Calculated properties

When tetragonal AlGaAg2Te4 (space group I-4, #82) is calculated with PET-MAD-S 1.6 (machine-learned potential), the shear modulus (Hill average) is 16.80 GPa, the Young's modulus (Hill average) is 44.88 GPa, the elastic constant C11 is 61.24 GPa, the elastic constant C12 is 40.16 GPa, the elastic constant C13 is 38.28 GPa and the elastic constant C33 is 55.13 GPa.
We ran PW91 on D022 vanadium trialuminide (space group I4/mmm, #139) (remark: doubtful) and found that its density of states within about 0.2 eV of the Fermi level is 0.207 states/eV per atom.
When copper is calculated with SevenNet-0 (machine-learned potential), the shear modulus (Hill average) is 37.86 GPa, the Young's modulus (Hill average) is 104.4 GPa, the elastic constant C11 is 175.8 GPa, the elastic constant C12 is 126.6 GPa and the elastic constant C44 is 50.51 GPa. When it is measured, the shear modulus is 48.3 GPa (293 K, 99.9% purity), the Young's modulus is 130 GPa (fcc), the C11 is 168.4 GPa (cubic, single crystal, 298 K), the C12 is 122.5 GPa (fcc, single crystal, 298 K) and the C44 is 75.4 GPa (single crystal, 298 K, adiabatic).
We ran SCAN on tetragonal Ru2Co3Si10 (space group I4/mmm, #139) and found that its density of states within about 0.4 eV of the Fermi level is 0.381 states/eV per atom.
When rhombohedral AlIn2ScO6 (space group R3, #146) is calculated with MACE-MPA-0 (machine-learned potential), the lowest optical phonon at the zone centre (negative if imaginary) is 133.1 cm⁻¹.
We ran MACE-MPA-0 (machine-learned potential) on rhombohedral AuLaO2 (space group R-3m, #166) and found that its energy of formation is -2.3 eV per atom.
When WC-type NbN (space group P-6m2) is calculated with r²SCAN (remark: doubtful: it includes the strain energy of another functional's geometry), the energy of formation is -1.3 eV per atom. When NbN (hexagonal) is measured, the formation enthalpy is -56.8 kcal/mol.
When rhombohedral SnNiCuAg (space group R3m, #160) (at 20 GPa) is calculated with r²SCAN, the change in volume is -11.36 %.
When HfZr2SiO8 (space group Pm) is calculated with r²SCAN, the mean electron mass is 0.77 electron masses.
When monoclinic BiSbSeTe2 (space group C2/m, #12) (C2/m order with 56% unlike pairs) is calculated with PBE+D3(BJ), the lattice constant a is 19.80 Å, the lattice constant b is 4.236 Å, the lattice constant c is 7.347 Å, the density is 7.224 g/cm³, the mean distance to the nearest neighbour is 2.991 Å and the β of the conventional cell is 97.08 °.
We ran PET-OMat-S (machine-learned potential) on tetragonal B4SbAs2P (space group P-42m, #111) and found that its shear modulus (Hill average) is 108.4 GPa, its Young's modulus (Hill average) is 251.0 GPa, its elastic constant C11 is 239.2 GPa, its elastic constant C12 is 64.09 GPa, its elastic constant C13 is 63.39 GPa and its elastic constant C33 is 239.6 GPa.
We ran GFN1-xTB (tight binding) on lithium-intercalated graphite (LiC6) and found that its volume is 9 Å³ per atom.